Computed values

ωB97X-D3(BJ) predicts that gaseous GaMe3(PH3)⁻ (doublet, anion of: trimethyl(phosphine)gallium) (remark: the ion is at best metastable) has a Hirshfeld charge on the Ga atom of 0.30 e, a Hirshfeld charge on each methyl ligand of -0.31 e, a Hirshfeld charge on the phosphine ligand of -0.37 e, a Hirshfeld spin population on the Ga atom of 0.20, a Hirshfeld spin population on each methyl ligand of 0.05 and a Hirshfeld spin population on the phosphine ligand of 0.70. DFT-r2SCAN predicts that silica (P3121) (α-quartz phase, under uniaxial compressive stress along [2-1-10]) has a stiffness of the softest long-wavelength acoustic wave (at 16% compressive strain) of 19.3 GPa. CCSD(T)//ωB97X-D3(BJ) gives gaseous SiFI3 (name: fluorotriiodosilane) a vertical ionization energy of 9.60 eV and an adiabatic ionization energy of 9.45 eV. HSE06 on r²SCAN geometries gives an In atom (with a share of the trapped electrons; neighbours O at 2.13, 2.15 and 2.17 Å; nearest metal Zn at 2.71 Å; 2.02 Å from the defect) at an O vacancy holding one H (charge -1; as H on metal; the missing O was bonded to 2 In, 1 Ga and 1 Zn; nearest metals Zn at 1.8 Å, Ga at 1.9 Å, In at 2.0 Å, In at 2.6 Å and In at 3.8 Å) in amorphous InGaZnO4 with a low mass density of 5.24 g cm⁻³ (remark: such values missed their lab check, which had only other elements; a learned potential made the glass; it may ionize in a larger cell; metals trap two of the electrons, and in HSE06 such forms are almost never as stable as charge +1) a quadrupole coupling C_Q of ¹¹⁵In of -193 MHz and a field-gradient asymmetry η of 0.78. DFT-r2SCAN predicts that the 13 O atoms (those within 4 Å of the defect) at an O vacancy (charge +2; the missing O was bonded to 3 Ga; nearest metals Ga at 2.2 Å, Ga at 2.4 Å, Ga at 2.7 Å, Ga at 3.4 Å and Ga at 3.5 Å) in a-Ga2O3 (remark: not checked against measurements; a learned potential made the glass; without the cell's charged background, about 0.2 eV higher per unit of positive charge) has a mean initial-state O 1s binding-energy shift (relative to the same atoms without the defect) of 0.14 eV. HSE06 ΔSCF on r²SCAN geometries predicts that a substitutional Si impurity at the Al site (Si_Al) in corundum (alumina) (charge +1, atom: Al with 6 O at 1.83 to 2.00 Å, 2.6 Å from the defect) (remark: such values missed their lab check, which had only other elements) has a core-level Al 2p binding-energy shift (relative to the perfect crystal) of 0.52 eV. r²SCAN+rVV10//rev-vdW-DF2 predicts that the reaction Ru(hfac)2* + O* → Ru(CF3C(O)CC(CF3)O)(hfac)* + OH* on Ru(0001) (hfac: hexafluoroacetylacetonate) (remark: this method puts whole depositions too far uphill) has a reaction energy (each species adsorbed separately) of 1.08 eV. ωB97M-V//r²SCAN+rVV10 gives HfI4 adsorbed on amorphous Si3N4 with 4.3 NH2 and 4.3 NH per nm² (1.16 nm² cell) (remark: not checked against measurements; includes a surface proton's move; one patch of a glass that a learned potential made; the slab has a lower form) a molecular adsorption energy (negative if bound) of -2.55 eV.